DFT results

Crystal  Symmetry  Case  Method  Remark  Result
Ge7S2Te5  Cm  neutral S-on-Te antisite (site 1 of 5), 56-atom cell  rev-vdW-DF2  -  calculated max. energy gap near EF 0.485 eV; calculated HOMO-LUMO gap 0.485 eV
Sn2PdMg2  -  (101)-oriented film, ~9 Å thick, indexed on the ordered crystal's axes, outermost Mg replaced by In  PBEsol  -  N(E) within ~0.2 eV of EF 0.346 states/eV per atom
Ag2NiCo2Rh  #1  -  HSE12s  -  N(E) within ~0.4 eV of EF 0.309 states/eV per atom; DOS spin polarization near EF -22.67 %
AgMgP  #216  (110) surface, 8.6 Å slab  HSE06  -  calculated VBM–CBM gap 0.8 eV
Ga2In2Mg7  #12  -  PET-OMat-S (machine-learned potential)  -  B0 39 GPa
Cu2Te2O5Cl2  #81  sulfur substituting for chlorine, S doping level: 12.5%  HSE06  not the ground state  calculated max. energy gap near EF 1.538 eV; calculated HOMO-LUMO gap 1.538 eV; net spin magnetic moment per cell 7 μ_B; largest atomic spin magnetic moment 0.713 μ_B
Ge3Si5C6  Cm  -  PBEsol  -  N(E) within ~0.4 eV of EF 0.123 states/eV per atom
SnCoY  #62  platinum substituting for cobalt, site fraction 1/8  optPBE-vdW  -  N(E) within ~0.4 eV of EF 0.870 states/eV per atom; DOS spin polarization near EF -7.98 %; net spin magnetic moment per cell 2.982 μ_B; largest atomic spin magnetic moment 0.604 μ_B
HfPtPd2  P4/mmm  neutral Hf-on-Pt antisite, 32-atom cell, from the pure elements  PET-OMat-S (machine-learned potential)  -  formation energy E_f 2.6 eV
VInCGe  #160  2D form, 1 ML  r2SCAN+rVV10  -  N(E) within ~0.2 eV of EF 0.457 states/eV per atom
ZrHf2C3  #164  neutral carbon vacancy (site 3 of 4), 36 atoms/cell  mBEEF  -  N(E) within ~0.4 eV of EF 0.128 states/eV per atom
Rb2O  -  (10-10) film, about 14 Å thick, with K for the outermost Rb  PBEsol  -  IP 1.8 eV
CuSc3O  #63  (110) surface, 12.5 Å slab  HISS  -  N(E) within ~0.2 eV of EF 0.553 states/eV per atom
GaCo4Y2Ge3  #21  -  HSE06  -  N(E) within ~0.4 eV of EF 0.497 states/eV per atom
Pt2RuTa  #123  -  r2SCAN  -  N(E) within ~0.4 eV of EF 0.510 states/eV per atom
MoW2N3  #1  neutral tungsten vacancy (site 3 of 3), 36 atoms/cell  MS-B86bl  -  N(E) within ~0.4 eV of EF 0.450 states/eV per atom